First-principles data

Formula & Functional & Remark & Reaction barrier measured from the adsorbed reactant [eV] \\
\hline
the reaction CH3CHOH* → CH2CHOH* + H* on Rh(111) & rev-vdW-DF2 & this method missed its lab check & 0.52 \\